First-principles data

Formula; Symmetry; System; Method; Remark; Result; measured
Fr2KScBr2Cl4; I4/mmm, #139; -; r2SCAN+SOC; -; hole conductivity effective mass (directional harmonic mean) 2.113 mₑ; -
LiO8; C2, #5; -2.4% biaxial (001) strain at constant perpendicular cell length; HSEsol; doubtful: the k-mesh, or the interpolation on it, may be too coarse; N(E) within ~0.2 eV of EF 0.179 states/eV per atom; -
Na2LiPSe4; I-4, #82; -; DFT-r2SCAN; -; volume per atom 24.8 Å³/atom; -
Sr2MgBN3; P4/mmm, #123; -; DFT-PBEsol; -; ΔEf -0.85 eV/atom; -
SrBi2HfO6; R3, #146; pressure: 9 GPa; HSE12; -; calculated electronic band gap 4.51 eV; -
Y2CrN; R-3m, #166; (0001) in-plane biaxial strain of +3%; DFT (LDA); -; "N(E) within ~0.2 eV of EF 1.089 states/eV per atom; avg. Fermi velocity vF 2.044 10⁵ m/s; spin polarization around the Fermi energy -13.84 %; maximum local spin moment 3.616 μB"; -
LiIrS2; P3m1; -; PBEsol+SOC; -; hole conductivity effective mass (directional harmonic mean) 1.106 mₑ; -
BaLiIn3; I-4m2, #119; -; DFT-PBEsol; -; "C33 64.94 GPa; C44 25.48 GPa; Poisson's ratio (Voigt–Reuss–Hill average) 0.231; longitudinal wave speed cL in a polycrystal 3.416 km s⁻¹; vt (polycrystal) 2.021 km s⁻¹; Debye characteristic temperature from elastic data 219.8 K"; -
Pt6AgSb; Fm-3m, #225; -; SG4; without LO-TO splitting; highest Γ-point phonon frequency 202 cm⁻¹; -
NbW2Mo; Fm-3m, #225; -; DFT-PBEsol; -; "N(E) within ~0.2 eV of EF 0.437 states/eV per atom; avg. Fermi velocity vF 7.866 10⁵ m/s; G_VRH 123.6 GPa; Hill Young's modulus EH 322.8 GPa; C11 479.6 GPa; C12 176.0 GPa"; -
YTaO4; Cmc21, #36; -; DFT-HSE06; -; calculated electronic band gap 5.13 eV; YTaO4 (phase not stated): optical gap 5.1 eV (undoped, absorption and luminescence spectra)
MgCd2WN4; I-42m, #121; -; DFT-HSE06; -; calculated lowest direct bandgap 3.278 eV; -